Computed values

With vdW-DF2, we obtain for inverse perovskite Ca3SnO (ε_biax = +0.75% in the (111) plane) a calculated bandgap of 0.00 eV.